Simulation summary

clean anatase TiO2(101) surface, F atom (bonded to Ti of the surface) of reacted MoF6 (split into F5Mo (on O and Ti) and F (on Ti)), adsorbed at a surface density of 0.86 × 10¹⁴ per cm²; r2SCAN+rVV10 (remark: other products may be lower); adsorbate–substrate bond distance d(F–Ti): 1.78 Å; height above the topmost non-hydrogen atom of the adsorbate-free surface: 1.0 Å